Simulation summary

AlEt3 adsorbed on fluorinated bixbyite Y2O3(111), with 3.1 bridging F per nm² (coverage 0.52 per nm², intact) was studied in ωB97M-V//r2SCAN+rVV10 (remark: not checked against measurements; counts from the monomer, though the vapour can be largely dimers), where its adsorption energy (negative if bound) equals -2.76 eV. Within PBEsol ΔSCF on r2SCAN+rVV10 geometries, a Cl atom (bonded to Ga) of intact adsorbed GaCl3 on bare CoSi2(111), ending in a Si-Co-Si trilayer (coverage 0.91 per nm²) (remark: its lab check passed, but had no case like this; partly dissociated, with a bond stretched by over 18%; at best metastable, as a reacted form is lower) is found to have a Cl 2p3/2 binding energy (referenced to the Fermi level, calibrated to one measured line) of 198.51 eV. N at an interstitial site (N_i) in alpha-Al2O3 (charge +3, no free-carrier scattering, 1e20 defects/cm³, averaged over directions) was studied in r2SCAN + T-matrix and Boltzmann transport (remark: this method missed its lab check on dopants that give free carriers; the defect's scattering is probably a little low), where its κL reduction at 300 K equals 28 % and its increase in inverse thermal conductivity at 300 K equals 9.9 m K/kW. Within PBE0-D3(BJ)/SMD//B3LYP-D4, aqueous Si-O hydrolysis of the Si(OH)2-O bond in the ring cluster Si(OH)2O(SiH2O)3 (model of SiO2), NH3-assisted (3 further explicit waters, etchant at 1 mol/L, associative path) (remark: this method missed its lab check) is found to have a ΔGRC relative to isolated reactants (T = 25 °C) of 3.3 kJ mol⁻¹, a Gibbs free energy difference ΔG at 25 °C of transition state 1 (Si-O formation accompanied by H transfer) with respect to the sum of the isolated reactants of 50.3 kJ mol⁻¹, a free energy of the adduct intermediate relative to the isolated reactants at 25 °C of 39.8 kJ mol⁻¹, a Gibbs free energy of TS2 (Si–O bond cleavage) relative to the separated reactants at 25 °C of 63.4 kJ mol⁻¹ and a Gibbs energy ΔG of the post-reactive complex relative to the reactants at infinite separation (25 °C) of 2.2 kJ mol⁻¹. Within r2SCAN on HSE06 geometries, the complex formed by a substitutional vanadium impurity at the Si site and a C antisite on the Si site in 4H-SiC (P63mc) (4H polytype, charge -1, spin 1, on the quasi-cubic site of Si and the quasi-cubic site of Si, about C1 symmetry, nucleus: Si with 4 C at 1.85 to 1.91 Å, 3.06 Å from the atom with the most spin) (remark: the isotropic part lacks core polarization) is found to have an isotropic HFCC of ²⁹Si of -21.8 MHz and a ²⁹Si anisotropic HFCC A_aniso (A∥ = A_iso + 2A_aniso) of -0.74 MHz. Within rev-vdW-DF2, Ni(CO)4 on the Ni-terminated (100) surface of δ-Ni2Si (axes b < a < c) bearing 2.9 N(CH3)2 species per nm² (1.05 nm² cell) (remark: the layer rearranges into a higher form than its reference, and a lower one may exist; an adsorbed state may be short-lived; it may split as it lands) is found to have a net atoms-in-molecules (AIM) charge of the adsorbate of -0.86 e, a change in surface work function after adsorption of 0.83 eV and a highest harmonic vibrational frequency of the adsorbate of 2031 cm-1. the reaction Ir(acac)3(g) + 11 HCOOH(g) → Ir(s) + 2 CO2(g) + 24 CO(g) + 43/2 H2(g) (acac: acetylacetonate) was studied in r2SCAN+rVV10//rev-vdW-DF2 (remark: this method missed its lab check, putting depositions too far uphill), where its electronic reaction energy ΔEr equals 34.23 eV, its reaction free energy ΔG(T = 200 °C, pi = 1 bar for each gas) equals 5.00 eV, its reaction free energy ΔG(T = 300 °C, pi = 1 bar for each gas) equals 0.10 eV and its reaction free energy ΔG(T = 400 °C, pi = 1 bar for each gas) equals -4.83 eV. Within DD-r2SCAN, the Mg-Mg pair (Mg_B–Mg_B) in BN (F-43m) (in its lowest form at each charge) (remark: not checked against measurements) is found to have a V_rel (q = 0) of 19.8 Å^3, a (dE_f/dε_∥)_min over orientations, (001) biaxial strain, tension positive, q = 0 of -838 meV/%, a maximum dE_f/dε over defect orientations for biaxial tensile strain in the (001) plane, charge state 0 of -712 meV/%, a rate of change of the formation energy with uniaxial-stress tensile strain along [110], q = 0, lowest value over orientations of -447 meV/% and a strain derivative of the defect formation energy for uniaxial stress along [110] (tensile strain positive), charge state 0, maximum over defect orientations of -271 meV/%. Within PBEsol, TiO2:S (rutile, 1 S_O in 16 f.u.) (stress-free, space group Fmm2, the ideal rutile cell's axes a ≤ b) (remark: not checked against measurements; the rutile cell can't hold a distortion that may lower it; the cell is polar, so this may be a frozen ferroelectric's response; undoped rutile TiO2 comes out much too soft; includes local shifts around the defects) is found to have an ionic contribution to the polarization based on formal charges of 4.8 μC/cm2. Within rev-vdW-DF2, atomic Al adsorbed on Al-terminated Al3Ta(110) precovered with 9.3 C per nm² (1.4 nm² cell) (remark: the surface itself rearranges; the layer has a lower arrangement that the search missed; the search may have missed a lower arrangement of the layer; may include a further rebuilding of the surface) is found to have a change in surface work function after adsorption of 0.22 eV and a highest harmonic vibrational frequency of the adsorbate of 380 cm-1. Within LAK on r2SCAN geometries, an O atom (bonded to 1 In, 1 Ga and 2 Zn; 3.54 Å from the defect) at an O vacancy (charge 0; the missing O was bonded to 3 In and 1 Ga; nearest metals In at 1.5 Å, Ga at 1.8 Å, In at 2.3 Å, In at 2.4 Å and Zn at 3.0 Å) in amorphous oxide with a metal composition of In:Ga:Zn = 3:1:2 (remark: such values missed their lab check; a learned potential made the glass; it may ionize in a larger cell) is found to have a ¹⁷O QCC (C_Q) of -2.10 MHz. the first transition state in the aqueous cleavage of the Si-O bond of Si(OH)3-OH by H2PO4⁻ (3 further explicit waters, etchant at 1 mol/L, associative path; at this point: Si-O forms) was studied in ωB97M-V/SMD//B3LYP-D4, where its Si-O Wiberg bond order (bond to the leaving group) equals 0.72, its net atomic charge of the silicon centre from intrinsic atomic orbitals equals 1.89 e, its intrinsic atomic orbital (IAO) charge of the departing oxygen equals -0.93 e and its forming-bond Si–O Wiberg index equals 0.27. Ir at an interstitial site (Ir_i) in GaAs (charge +2, spin 1/2, about Cs symmetry) was studied in DD-PBE0 on HSE06 geometries, where its summed spin population Σρ(As) equals 0.39 electrons, its summed spin population Σρ(Ga) equals 0.19 electrons and its summed spin population Σρ(Ir) equals 0.42 electrons. Within LAK on r2SCAN geometries, a Zn atom (bonded to 3 O; to 4 O without the defect; 1.79 Å from the defect) at an O vacancy (charge +2; the missing O was bonded to 1 Ga and 2 Zn; nearest metals Zn at 1.8 Å, Zn at 1.8 Å, Ga at 2.9 Å, Zn at 3.1 Å and Zn at 3.5 Å) in amorphous Ga-Zn-O with Ga:Zn = 1:5 (remark: such values missed their lab check; a learned potential made the glass) is found to have a C_Q(⁶⁷Zn) of 58.2 MHz. An ordered monolayer of the carboxylic acid C13H23F3O2 (R-COOH → RCOO* + H*, R = 12,12,12-trifluorododecyl, H* on a surface anion) on bare rutile TiO2(110) was studied in BEEF-vdW on rev-vdW-DF2 geometries (remark: this kind of calculation missed its lab check; sensitive to the slab's thickness; at one density or more, not every molecule is bonded to the surface; at one density or more, protons moved, so the layer isn't quite the equation's product), where its packing density with the lowest energy per molecule among 2.61, 3.49 and 3.92 equals 2.61 molecules/nm². A Zn atom (bonded to 5 O at 2.00 to 2.17 Å) in amorphous oxide with a metal composition of In:Ga:Zn = 5:1:6 (defect-free, quenched sample 5) was studied in HSE06 on r2SCAN geometries (remark: such values missed their lab check; a learned potential made the glass; the sign means little, as η is near 1), where its C_Q(⁶⁷Zn) equals 21.1 MHz.